Simulation summary

α-cristobalite SiO2(101) with a single-silanol density of 4.9 nm⁻², band of the antisymmetric Si-Cl stretch of Cl bonded to Si (3 modes per cell) at the reacting site after the step O-SiMe3* + Si2Cl6 → O-Si(SiCl3)Cl2* + SiMe3Cl (earlier: SiMe3(NMe2) binds at O-H and loses NMe2 as HNMe2; SiCl3 = trichlorosilyl), A_cell = 1.6 nm² | PBEsol (remark: not checked against measurements; the product may have lower forms; rough, from few k-points) | IR band intensity per simulation cell (sum over both field directions parallel to the surface) 310 km/mol